Computed values

formula & space group & system & theory & remark & result \\
\hline
the gas-phase reaction POCl3 + HF → POFCl2 + HCl & - & - & transition-state theory on CCSD(T)//PBE0-D3(BJ) & not checked against measurements; the barrier from the reactants' complex may be much higher & log10 of the reaction frequency per molecule (s⁻¹) in 100 Pa of co-reactant at 200 °C -20.0; log10 of the reaction frequency per molecule (s⁻¹) in 100 Pa of co-reactant at 300 °C -15.9; log10 of the reaction frequency per molecule (s⁻¹) in 100 Pa of co-reactant at 400 °C -13.1 \\
solution-phase Si-Si bond oxidation of Si(SiH3)(OH)F-SiH3 (Si cluster model, oxidizer: H2O2, solvent: water) & - & multistep oxidation in 1 M etchant with 3 extra explicit solvent waters & PBE0-D3(BJ)/SMD//B3LYP-D4 & this method missed its lab check; the change with temperature is unreliable & lg(k/s⁻¹) per bond from Eyring theory at 80 °C and c(etchant) = 1 mol/L 0.0 \\
W2C & P-31m & Ru on C's site, the lowest of the inequivalent sites & r2SCAN meta-GGA & - & Ru Bader charge -0.87 e; μ(Ru) 0.0 μB; relaxation volume 13.4 Å^3; nearest Ru–W separation 2.30 Å \\
gaseous InH3(AsH3) & - & name: (arsine)trihydridoindium & binary-encounter-Bethe (BEB) theory on Hartree-Fock orbitals with an ωB97M-V threshold & not checked against measurements & total electron impact ionisation cross-section at 70 eV 10.5 Å²; total electron impact ionisation cross-section at 100 eV 9.92 Å²; total electron impact ionisation cross-section at 200 eV 7.67 Å²; total electron impact ionisation cross-section at 500 eV 4.49 Å²; total electron impact ionisation cross-section at 1000 eV 2.74 Å² \\
Se site substituted by O2 in free-standing 2D 1T-HfSe2 & - & - & HSE06 hybrid DFT & - & stable charge state at midgap Fermi level 0.00 e; highest stable charge state 0.00 e; minimum stable defect charge q_min -2 e \\
monoclinic hafnium oxide & - & Ir_Hf, M_tot = 1 μ_B at q = 0, M_tot = 0 μ_B at q = -1 & DD-r2SCAN & such barriers missed their lab check, and real ones can be far lower & classical electron capture barrier at charge 0 from the configuration coordinate diagram 1.93 eV; E_b (Marcus), electron capture, q = 0 2.00 eV \\
Si (silicon) & Fd-3m & B_Si at a 60-degree perfect dislocation, Burgers vector 1/2⟨110⟩, line along ⟨110⟩, glide plane (111), core structure: glide set, with a 5/7 ring and its core atoms paired along the line, one defect per 15.4 Å of line & dielectric-dependent r2SCAN hybrid on r2SCAN geometries & the same calculation in r2SCAN missed its lab check & segregation energy to the dislocation for charge state -1, sign chosen so that positive means attraction 0.57 eV \\
H on Se's site in free-standing monolayer PdSe2 (pentagonal) & - & - & HSE06 hybrid DFT & a hybrid suits the metal reservoir poorly; a lower bound, as the guest's own compounds aren't counted; not checked against measurements & neutral defect formation energy (Se-rich, H from H2 gas) 2.31 eV; neutral defect formation energy (Pd-rich, H from H2 gas) 1.66 eV \\
Te-alloyed polar Pca2₁ HfO2 with Te on 12.5% of cation sites & - & fully relaxed (zero stress), one Hf28Te4O64 SQS realization, single ferroelectric domain, Voigt axes 1 ∥ long lattice vector and 3 ∥ P counted from fluorite & r2SCAN meta-GGA & not checked against measurements & piezoelectric strain constant d31 -4.5 pm/V; piezoelectric strain constant d32 -1.0 pm/V; piezoelectric strain constant d15 -5.6 pm/V; piezoelectric strain constant d24 6.6 pm/V \\
LiTaO3 (lithium tantalate) & R3c & LiNbO3-type crystal, [10-1-1] tensile test, cell otherwise free to relax & r2SCAN meta-GGA & - & volume change at 10% tensile strain 6.1 %; volume change at 12.5% tensile strain 8.4 % \\
gas-phase reaction MoCl5 + SiH4 → MoHCl4 + SiH3Cl & - & - & ωB97M-V//PBE0-D3(BJ) & not checked against measurements & enthalpy of activation at 298 K (one step, relative to separated reactants) 52.3 kJ/mol; single-step activation free energy from separated reactants at 298 K and 1 bar 94 kJ/mol; single-step activation free energy from separated reactants at 500 K and 1 bar 123 kJ/mol; single-step activation free energy from separated reactants at 700 K and 1 bar 152 kJ/mol \\
an isolated pair of neutral F and I atoms & - & lowest electronic state found, relative to the separate atoms & scalar-relativistic ωB97M-V & not checked against measurements & interatomic potential at 0.2 Å 8662.7 eV; interatomic potential at 0.25 Å 5335.4 eV; interatomic potential at 0.3 Å 3525.0 eV; interatomic potential at 0.35 Å 2457.0 eV; interatomic potential at 0.4 Å 1760.3 eV; interatomic potential at 0.45 Å 1274.8 eV \\
WOBr + Br⁻ channel of DEA to gaseous WOBr2 & - & - & ωB97M-V//ωB97X-D3(BJ) & not checked against measurements; a ground state's spin is unsure & thermodynamic threshold energy at 0 K 0.76 eV \\
α-cristobalite SiO2(101) surface with 4.9 single silanol groups per nm² & - & surface O atom (bonded to Si, and to Si of the adsorbate; 0.4 Å below the adsorbate-free surface's top heavy atom) beside the adsorbed product of the step O-H* + SiPh(OMe)3 → O-SiPh(OMe)2* + MeOH, areal coverage of 0.61 per square nanometer & r2SCAN ΔSCF on r2SCAN+rVV10 geometries & its lab check passed, but had no case like this; the product may have lower forms & O 1s binding energy (referenced to the vacuum level of the adsorbate-free surface, calibrated to one measured line) 537.98 eV; XPS chemical shift of O 1s from the substrate component 0.01 eV; ΔBE_initial(O 1s) vs. substrate peak 0.13 eV; core-hole screening contribution to the O 1s BE shift relative to the substrate signal -0.12 eV \\
Sn(NMe2)4 adsorbed on bare NiSi(010), in the setting Pnma, whose b is the shortest axis & - & coverage 0.44 per nm², intact & vdW-DF2 & not checked against measurements; the thin slab distorts; the surface is metastable, as it has a lower form; at best metastable, as a reacted form is lower in r2SCAN+rVV10 & adsorption energy, defined as E(adsorbate/surface) − E(surface) − E(free adsorbate) -1.26 eV \\
clean m-ZrO2(-111) surface with an adsorbed Ru_6 cluster & - & best structure from the search, no reaction with the substrate & HSE06+D3(BJ)//r2SCAN+rVV10 & the same calculation in r2SCAN+rVV10 missed its lab check; rests on an intact structure that is metastable against reacting with the surface; the program warned about an electronic state & E_b = [n E_adatom/slab − E_cluster/slab − (n − 1) E_slab]/n 1.40 eV \\